At the DFT-r2SCAN level, RuSb2O6 (P42/mnm) (remark: metallic, and in good metals electrons carry most of the heat) shows a B/G of 2.21, a vl of 6.61 km s⁻¹, a shear wave velocity of 3.51 km s⁻¹, a mean sound velocity vm of 3.93 km s⁻¹, a Debye temperature TD of 516 K and a glass limit of κ_lat of 1.5 W/m-K.